Simulation summary

| compound | symmetry | case | method | remark | result |
|---|---|---|---|---|---|
| La3YO6 | Cm | (001)-plane biaxial strain: +2% | DFT-PBEsol | - | strain-induced change in total energy 8.528 meV atom⁻¹; mean biaxial stress (tension positive) 4.563 GPa |
| ordered AlP0.75As0.25 | Pm | - | DFT-PBEsol | without LO-TO splitting | highest phonon wavenumber at q = 0 (without LO–TO splitting) 428 cm-1 |
| NiAl2 | I4/mmm | (001)-plane biaxial strain: +0.5% | RPBE | - | mean atomic volume 13.7 Å3/atom |
| CaZnO2 | R3m | - | DFT-PBEsol | - | bulk modulus 100 GPa |